DFT results

With GFN1-xTB (tight binding), we obtain for ordered Ga0.4Al0.6P0.6As0.4 [#44] an elastic Debye temperature of 374.2 K.
Calculations on Al2Fe2La2C [#12] (+1.6% biaxial (001) strain at constant perpendicular cell length) with HSE06 yield a density of states within about 0.2 eV of the Fermi level of 0.347 states/eV per atom, an energy relative to the unstrained cell of 5.520 meV/atom and a mean in-plane stress, positive in tension of 2.708 GPa.
Calculations on LuCN2F [Cmcm] with r2SCAN yield a theoretical smallest direct gap of 3.425 eV.
With LDA, we obtain for AgMnSc2C [#123] (+1.5% uniaxial strain parallel to [001]) a theoretical band gap of 0.00 eV.